Computed values

- chromium indium oxide (CrIn2O4) in Fd-3m: LDA (remark: not the ground state; doubtful: it includes the strain energy of another functional's geometry) heat of formation -1.61 eV/atom
- Mg2OS in P4/mmm: PBEsol heat of formation -1.77 eV/atom
- orthorhombic MgSiN2 in Pna21: LDA heat of formation -1.53 eV/atom
- CaSeTeZn in R3m: vdW-DF-cx heat of formation -1.02 eV/atom